DFT results

Cs2NiFe(CN)6 (space group Fm-3m) / r²SCAN+rVV10 / enthalpy of formation -0.22 eV/atom
intermetallic ZrCu (space group Cm, No. 8) / r²SCAN / enthalpy of formation -0.14 eV/atom
cesium lead telluride (Cs<sub>2</sub>Pb<sub>2</sub>Te<sub>3</sub>) (space group I2<sub>1</sub>3, No. 199) / r²SCAN+rVV10 / enthalpy of formation -0.71 eV/atom
neodymium holmium oxide (Nd<sub>3</sub>HoO<sub>6</sub>) (space group R-3, No. 148) / HSE / enthalpy of formation -3.54 eV/atom